According to r2SCAN ΔSCF on r2SCAN+rVV10 geometries, an N atom (in C4H13HfN2O; bonded to 2 C and Hf, and to Ga of the surface) of the adsorbed product of the step O-Hf(NMe2)3* + H2O → O-Hf(NMe2)2(OH)* + HNMe2 (earlier: Hf(NMe2)4 binds at O-H and loses NMe2 as HNMe2) on amorphous InGaZnO4 with 6.9 OH per nm² (coverage 0.86 per nm²) (remark: its lab check passed, but had no case like this; one small patch, and a learned potential made the glass; the surface is metastable, as it has a lower form; the product may have lower forms) has a N 1s core ionization energy (relative to the vacuum level of the surface with no adsorbate, calibrated using one experimental peak) of 403.60 eV.
According to PBEsol ΔSCF on r2SCAN+rVV10 geometries, a surface N atom (bonded to 5 Ta, and to Zr of the adsorbate; 0.6 Å below the adsorbate-free surface's top heavy atom) beside intact adsorbed ZrCl4 on adsorbate-free cubic-phase TaN(100) with structural distortion (coverage 0.65 per nm²) (remark: its lab check passed, but had no case like this; the thin slab distorts; the surface is metastable, as it has a lower form; the slab is probably too thin, so it may be 0.4 eV off) has a N 1s binding energy (referenced to the Fermi level, calibrated to one measured line) of 398.33 eV and a N 1s binding energy shift relative to the substrate peak of -0.30 eV.
According to HSE06 ΔSCF on r2SCAN+rVV10 geometries, an N atom (in H3N2; bonded to 2 H and N, and to Zn of the surface) of the adsorbed product of the step N2H4 → NHNH2* + H* (N2H4 dissociates at a bond to H) on bare wurtzite ZnO(10-10) (coverage 0.75 per nm²) (remark: the product may have lower forms) has a N 1s core ionization energy (relative to the vacuum level of the surface with no adsorbate, calibrated using one experimental peak) of 405.51 eV.
According to PBEsol ΔSCF on r2SCAN+rVV10 geometries, a surface N atom (bonded to 2 H and 3 Ti; donating an H bond to Cl, donating an H bond to N; 0.2 Å above the adsorbate-free surface's top heavy atom) beside intact adsorbed AlMe2Cl on TiN(111), with a full layer of NH in the places of the next N (coverage 1.08 per nm²) (remark: its lab check passed, but had no case like this; an idealized termination; a bond of the surface opens) has a N 1s binding energy (referenced to the Fermi level, calibrated to one measured line) of 398.02 eV and a N 1s binding energy shift relative to the substrate peak of 0.58 eV.
According to r2SCAN ΔSCF on r2SCAN+rVV10 geometries, a surface N atom (bonded to 2 Si, and to Si of the adsorbate; 0.2 Å below the adsorbate-free surface's top heavy atom) beside reacted SiH2(NHtBu)2 (split into C8H19N2Si (on N and Si), H (on Si) and 2 × H (on N)) on bare (0001) β-Si<sub>3</sub>N<sub>4</sub> (coverage 0.67 per nm²) (remark: its lab check passed, but had no case like this; the surface is metastable, as it has a lower form; other products may be lower) has a N 1s core ionization energy (relative to the vacuum level of the surface with no adsorbate, calibrated using one experimental peak) of 402.64 eV, a N 1s binding energy shift relative to the substrate peak of 0.00 eV, a N 1s initial-state shift vs. the substrate line of 0.17 eV and a screening component of the substrate-referenced nitrogen 1s binding-energy shift of -0.17 eV.
At the r2SCAN ΔSCF on r2SCAN+rVV10 geometries level, an N atom (in C6H18N3Ti; bonded to 2 C and Ti; one of 3 alike) of the adsorbed product of the step O-H* + Ti(NMe2)4 → O-Ti(NMe2)3* + HNMe2 on 4H-SiC(0001):OH (all top Si atoms singly terminated) (coverage 1.02 per nm²) (remark: its lab check passed, but had no case like this; an idealized termination; the product may have lower forms) shows a N 1s core ionization energy (relative to the vacuum level of the surface with no adsorbate, calibrated using one experimental peak) of 402.80 eV.
At the RPBE ΔSCF on r2SCAN+rVV10 geometries level, an N atom (bonded to 2 C and Hf; one of 2 alike) of intact adsorbed Hf(NEtMe)4 on clean Al(111) (coverage 0.69 per nm²) (remark: its lab check passed, but had no case like this; the hole is probably overscreened in this small cell) shows a N 1s binding energy (referenced to the Fermi level, calibrated to one measured line) of 398.60 eV.
According to r2SCAN ΔSCF on r2SCAN+rVV10 geometries, an N atom (in C12H31GaN3; bonded to 2 C and Ga; accepting an H bond from O) of reacted Ga(NEt2)3 (turned into C12H31GaN3 (with H from the slab, on O)) on α-cristobalite SiO2(101) with 4.9 single silanols per nm² (coverage 0.61 per nm²) (remark: its lab check passed, but had no case like this; other products may be lower) has a N 1s core ionization energy (relative to the vacuum level of the surface with no adsorbate, calibrated using one experimental peak) of 403.66 eV.
At the PBEsol ΔSCF on r2SCAN+rVV10 geometries level, a surface N atom (bonded to H and 3 Si; donating an H bond to O; 2.1 Å below the adsorbate-free surface's top heavy atom) beside intact adsorbed AlCl3 on amorphous Si<sub>2</sub>N<sub>2</sub>O (NH<sub>2</sub>: 1.7 nm⁻², OH: 3.4 nm⁻², NH: 3.4 nm⁻²) (coverage 0.85 per nm²) (remark: its lab check passed, but had no case like this; one small patch, and a learned potential made the glass; the surface is metastable, as it has a lower form; a bond of the surface opens) shows a N 1s core ionization energy (relative to the vacuum level of the surface with no adsorbate, calibrated using one experimental peak) of 403.92 eV and a N 1s binding energy shift relative to the substrate peak of 1.63 eV.
At the LAK ΔSCF on r2SCAN geometries level, an N atom (bonded to 5 Ta at 2.07 to 2.34 Å; 2.3 Å from the defect's centre; 4.0 Å into the electrode from the electrode's other outer plane) at interstitial O (3.3 Å into the electrode from the electrode's outer plane) in a stack of TaN(001)/amorphous Al<sub>2</sub>O<sub>3</sub>/TaN(001) with an excess of 4.8 O atoms nm⁻² (remark: atoms' shifts narrowly missed their lab check; one small model of the interface; the stack has a lower, rebuilt form; includes a wider rearrangement of the stack) shows a N 1s BE (vs. E<sub>F</sub>, calibrated to one measured line) of 397.00 eV and a shift in the nitrogen 1s binding energy from its average in the interior of the electrode in the structure without the defect of -1.11 eV.
At the HSE06 ΔSCF on r2SCAN+rVV10 geometries level, an N atom (bonded to 2 C and Ta, and to Hf of the surface) of intact adsorbed Ta(NMe2)5 on amorphous HfO2 with 6.7 OH per nm² (coverage 0.84 per nm²) (remark: its lab check passed, but had no case like this; one small patch, and a learned potential made the glass; a bond of the surface opens) shows a N 1s core ionization energy (relative to the vacuum level of the surface with no adsorbate, calibrated using one experimental peak) of 402.72 eV.
At the r2SCAN ΔSCF on r2SCAN+rVV10 geometries level, a surface N atom (bonded to 3 Al, and to C of the adsorbate; 0.1 Å above the adsorbate-free surface's top heavy atom; one of 2 alike) beside reacted dicobalt hexacarbonyl tert-butylacetylene (rearranged) on clean AlN(10-10) slab (coverage 0.59 per nm²) (remark: its lab check passed, but had no case like this; other products may be lower) shows a N 1s core ionization energy (relative to the vacuum level of the surface with no adsorbate, calibrated using one experimental peak) of 403.02 eV, a N 1s binding energy shift relative to the substrate peak of 1.92 eV, a N 1s initial-state shift vs. the substrate line of 1.79 eV and a screening component of the substrate-referenced nitrogen 1s binding-energy shift of 0.13 eV.
According to r2SCAN ΔSCF on r2SCAN+rVV10 geometries, an N atom (in C8H24N4Ta; bonded to 2 C and Ta) of the adsorbed product of the step Ta(NMe2)5 → Ta(NMe2)4* + NMe2* on bare W(110) (coverage 0.88 per nm²) (remark: its lab check passed, but had no case like this; the product may have lower forms; the hole is probably overscreened in this small cell; a charge-transfer final state, so the main line may lie higher) has a N 1s binding energy (referenced to the Fermi level, calibrated to one measured line) of 398.60 eV.
According to PBEsol ΔSCF on r2SCAN+rVV10 geometries, an N atom (bonded to 2 C and Si, and to Ga of the surface) of intact adsorbed SiMe3(NMe2) on bare (010) β-Ga<sub>2</sub>O<sub>3</sub> (coverage 0.73 per nm²) (remark: its lab check passed, but had no case like this; the surface is metastable, as it has a lower form) has a N 1s core ionization energy (relative to the vacuum level of the surface with no adsorbate, calibrated using one experimental peak) of 405.70 eV.
At the r2SCAN ΔSCF on HSE06 geometries level, an added N atom (bonded to 2 Ga at 1.90 to 1.99 Å, 1 Zn at 1.95 Å and 1 Hf at 2.39 Å; 0.7 Å into the amorphous InGa3Zn2O8 from the interface) at an O vacancy with 2 N in place of 2 O beside it (charge 0; 0.2 Å into the amorphous InGa3Zn2O8 from the interface) in a stack of amorphous HfO2 on amorphous InGa3Zn2O8 (remark: atoms' shifts narrowly missed their lab check; one small model of the interface; includes a wider rearrangement of the stack; atoms move off their sites) shows a N 1s core-level binding energy referenced to the a-InGa<sub>3</sub>Zn<sub>2</sub>O<sub>8</sub> VBM (calibrated against one experimental line) of 394.99 eV.
At the r2SCAN ΔSCF on r2SCAN+rVV10 geometries level, an N atom (in C8H20N2Si; bonded to 2 C and Si, and to Mo of the surface) of reacted SiH2(NEt2)2 (split into C8H21N2Si (on Mo) and H (on Mo)) on bare Mo(110) (coverage 0.65 per nm²) (remark: its lab check passed, but had no case like this; other products may be lower) shows a N 1s binding energy (referenced to the Fermi level, calibrated to one measured line) of 398.74 eV.